Computed values

| Formula | Space group | System | Method | Remark | Result |
|---|---|---|---|---|---|
| orthorhombic Sc3Hf | Pmmn | - | PBEsol | - | ΔEf 0.0 eV/atom |
| triclinic cobalt pyroarsenate | P1 | - | HISS | not the ground state | calculated largest energy gap near the Fermi level 4.375 eV; calculated energy of the lowest unoccupied state relative to the highest occupied state 4.375 eV; maximum site-projected spin moment 2.699 μB |
| MnCo2Sn | Fm-3m | Li substituting for Co, 12.5% Li | r²SCAN | - | D(E) averaged from about 0.4 eV below to about 0.4 eV above EF 0.432 states/eV per atom; spin polarization near the Fermi level -1.77 %; net spin magnetisation per cell 21.05 μB; maximum site-projected spin moment 3.582 μB |
| (010)-oriented monoclinic Ag2ZnIn2S5 surface | Cm | 4.0 Å film | optPBE-vdW | - | electron affinity χ 4.3 eV |
| tetragonal CaLa2Zn3 | P4/mmm | neutral vacancy on the Zn sublattice (VZn) (next to 8 La), 24-atom cell | r²SCAN | - | D(E) averaged from about 0.4 eV below to about 0.4 eV above EF 0.835 states/eV per atom |
| monoclinic Co2PtNi8 | C2/m | - | r²SCAN | - | net magnetization 0.9 μ_B/atom |
| triclinic LiMnAsO5 | P-1 | neutral vacancy on the Li sublattice (VLi), 32-atom cell | WC | - | calculated largest energy gap near the Fermi level 0.554 eV; calculated energy of the lowest unoccupied state relative to the highest occupied state 0.210 eV |
| HfTiS4 | - | atomically thin sheet | HSE06 | - | calculated largest energy gap near the Fermi level 1.294 eV; calculated energy of the lowest unoccupied state relative to the highest occupied state 1.294 eV |
| (100)-oriented tetragonal V8Ni surface | I4/mmm | 13.0 Å film | MACE-MPA-0 (machine-learned potential) | - | surface energy 2.9 J m⁻² |
| CaCu2Ga3 | P6/mmm | neutral Cu vacancy, 36-atom cell | r²SCAN | - | mean outward relaxation of the nearest neighbours around the defect -0.060 Å; largest host-atom relaxation distance 0.071 Å |
| (11-20)-oriented trigonal TaMo5 surface | P-3m1 | 4.5 Å film | HSE06 | - | calculated bandgap 0.0 eV |
| hexagonal iridium monoboride | P-6m2 | Cl substituting for B (ClB), 1 in 18 | r2SCAN+SOC | doubtful: it includes the strain energy of another functional's geometry | energy of substitution 3.6 eV |
| (010)-oriented orthorhombic Cu3SbTe4 surface | Pmn2_1 | 14.6 Å film | r2SCAN+D3(BJ)-ATM | - | E_vac − EF 5.1 eV |
| tetragonal La2IrRhB2N2 | P-4m2 | - | PBEsol | - | single-crystal elastic constant C33 328.5 GPa; single-crystal elastic constant C44 70.46 GPa; polycrystalline Poisson's ratio ν (Hill average) 0.320; longitudinal wave speed cL in a polycrystal 5.601 km s⁻¹; polycrystalline transverse sound velocity 2.881 km s⁻¹; Debye temperature from elastic wave velocities 400.3 K |
| tetragonal ScFeSi | P4/nmm | - | PBEsol | - | mean atomic volume 15 Å^3/atom |
| monoclinic In4P3As | Pm | neutral vacancy on the P sublattice (VP) (site 1 of 6), 32-atom cell, from the pure elements | BEEF-vdW | doubtful: it includes the strain energy of another functional's geometry | formation energy 2.0 eV |
| tetragonal Hf2Cu2Ga | P4/mbm | - | r2SCAN-L | - | D(E) averaged from about 0.4 eV below to about 0.4 eV above EF 0.589 states/eV per atom |
| monoclinic IrPdSi2 | P2_1/m | - | r²SCAN | - | cell parameter a 5.453 Å; lattice parameter b 3.517 Å; lattice parameter c 6.082 Å; mass per unit volume 10.10 g/cm^3; mean nearest-neighbour distance 2.410 Å; conventional-cell β 90.70 deg |
| (11-20)-oriented hexagonal Zr4SnC2Sb surface | P-6m2 | 8.4 Å film | r²SCAN | - | mean nearest-neighbour distance 2.415 Å; vertical distance between the film's topmost and bottommost nuclei 7.734 Å; minimum distance between any two atoms 2.174 Å |
| tetragonal NbMo2Pt | P4_2/mmc | neutral Mo on the Pt site (MoPt), 32-atom cell | PBEsol | - | D(E) averaged from about 0.4 eV below to about 0.4 eV above EF 1.019 states/eV per atom |
| orthorhombic ScFeAl | Amm2 | neutral vacancy on the Fe sublattice (VFe) (site 2 of 3), 36-atom cell, from the pure elements | MACE-MPA-0 (machine-learned potential) | - | formation energy 1.3 eV |
| (11-20)-oriented trigonal HgZn2Te3 surface | P3m1 | 6.6 Å film | r²SCAN | - | mean nearest-neighbour distance 2.637 Å; vertical distance between the film's topmost and bottommost nuclei 5.122 Å; minimum distance between any two atoms 2.590 Å |
| V | - | (0001) film, about 11 Å thick | LDA | - | calculated bandgap 0.0 eV |
| germanium monosulfide | - | N substituting for S (NS) in a sheet, 11.1% N | r²SCAN | doubtful: a missing or small moment may come from starting with too little spin, or none | E_vac − EF 6.1 eV |
| (110)-oriented tetragonal Ta4NbW surface | P4/mmm | 4.6 Å film | PBEsol+DMFT | - | largest screened d-shell local moment in the paramagnetic phase 0.123 μB; max. d-shell μ_inst 1.735 μB; mass enhancement factor 1.019 |
| orthorhombic Ag2GeS2Te | Imm2 | - | r2SCAN+D3(BJ) | - | mean atomic volume 25 Å^3/atom |
| (110)-oriented monoclinic Hf5CN4 surface | C2/m | 6.0 Å film | HSE06 | doubtful: it includes the strain energy of another functional's geometry | surface energy 2.8 J m⁻² |
| (100)-oriented monoclinic K2HOCl surface | P2_1/m | 12.1 Å film | TM | doubtful: the run may have ended in a false, metastable or unconverged electronic or spin state | electron affinity χ 1.9 eV |
| Ba3Pd7In2 | - | (100) film, about 14 Å thick (on the ordered crystal's own axes) | HSE06 | - | calculated bandgap 0.0 eV |
| tetragonal Ti2TaNbC4 | P4mm | - | r²SCAN | - | D(E) averaged from about 0.2 eV below to about 0.2 eV above EF 0.247 states/eV per atom |
| (11-20)-oriented hexagonal Hf4GeC2P surface | P-6m2 | 5.0 Å film | r²SCAN | - | mean nearest-neighbour distance 2.296 Å; vertical distance between the film's topmost and bottommost nuclei 3.973 Å; minimum distance between any two atoms 2.138 Å |
| tetragonal magnesium acetylide | P4_2/mnm | Co substituting for Mg (CoMg), 1 in 16 | HSE06 | - | cell parameter a 3.914 Å; lattice parameter c 4.890 Å; average of the 2 shortest interatomic distances from the doping site 1.945 Å; per-atom volume change ΔV/V0 -1.869 % |